Calculated properties

| compound | system | method | remark | ΔE of reaction with adsorbates at infinite separation [eV] |
|---|---|---|---|---|
| surface step H2* + Cl* → HCl* + H* on the mixed Al/Sc-terminated Al3Sc(111) surface carrying 8.6 preadsorbed Cl per nm² | 1.16 nm² surface supercell | r2SCAN+rVV10//rev-vdW-DF2 | not checked against measurements | 0.88 |